Simulation summary

ZnTe (space group F-43m), Sb on Zn's site, charge +1, no free-carrier scattering, 1e20 defects/cm³ by PBEsol (partly with r²SCAN force constants) + T-matrix and Boltzmann transport (remark: the same calculation in r2SCAN missed its lab check on dopants that give free carriers; the defect's scattering is probably a little low; from a small supercell, whose images affect the defect strongly) -> reduction of the lattice thermal conductivity at 300 K 66 %, added thermal resistivity at 300 K 89 m K/kW
ZnInGaO4 (zinc indium gallium oxide) (space group R3m), substitutional Si on the O site (Si_O), ordered supercell, O site with 1 Zn + 3 In neighbours, charge state +4, Si relaxed off-site (interstitial–vacancy-like), free-carrier scattering excluded, 1×10²⁰ defects cm⁻³, direction-averaged by r²SCAN + T-matrix and Boltzmann transport (remark: this method missed its lab check on dopants that give free carriers; the defect's scattering is probably a little low; the real, disordered material conducts heat much less well; probably a little high, from the phonon mesh; rough, as an atom is too loosely held to be harmonic) -> reduction of the lattice thermal conductivity at 300 K 53 %, added thermal resistivity at 300 K 47 m K/kW